Computed values

crystal & case & theory & remark & stable charge with the Fermi level at the VBM of Ge [e] & stable charge with the Fermi level at the CBM of Ge [e] \\
\hline
H interstitial close to the Ge(001)/GeO$_2$ interface & z = 5.0 Å into a-GeO$_2$ (z = 0 at interface 1), nearest bonded atoms 1 O at q = +1 and 1 O at q = -1 & hybrid DFT (HSE06) & one site in one model; shallow levels aren't counted; includes a wider rearrangement of the stack; the H stays a proton, with its electrons on the stack's own atoms; its depth differs with its charge & 1 & -1 \\
an O vacancy with added H near the interface of HfO2 on Ge(001) & 0.4 Å into the amorphous HfO2 from interface 1, the upper (001) face of Ge against HfO2 & HISS & one site in one model; shallow levels aren't counted; the passivant doesn't stay bonded at the defect; includes a wider rearrangement of the stack & 3 & 1 \\
H interstitial close to the Ge(001)/Al$_2$O$_3$ interface & 2.2 Å into the amorphous Al2O3 from interface 2, the lower (001) face of Ge against Al2O3, bonded to 1 O at charge +1, bonded to 1 O at charge -1 & TASK & one site in one model; shallow levels aren't counted; the H stays a proton, with its electrons on the stack's own atoms & 1 & -1 \\